KLiBi2O6 in R3m by LDA (remark: doubtful: it includes the strain energy of another functional's geometry) -> formation energy -1.19 eV/atom